Simulation summary

r2SCAN+rVV10 run on TiZr2S5Se [Cm] finished: lowest optical phonon at the zone centre (negative if imaginary) = 59.13 cm⁻¹